{"compound": "Cs2AgBiF6", "space_group": "Fm-3m, cubic", "method": "DFT-r2SCAN", "holes' distance to the next band at their edge [eV]": 0.57}
{"compound": "CdZn2Se2S", "space_group": "Cmc21, orthorhombic", "method": "the study of doping limits (r²SCAN+rVV10, against HSE06's band edges)", "n-type doping limit below the conduction-band bottom [eV]": -0.22, "p-type doping limit above the valence-band top [eV]": -0.43, "higher doping limit [eV]": -0.22}